Computed values

When Al2 Bi3 Ga2 Sb1 [C2] is calculated with r2SCAN+rVV10, the E_mix (ref. GaAlBi2 and GaAlSb2, both I-42d) is 3.342 meV/atom.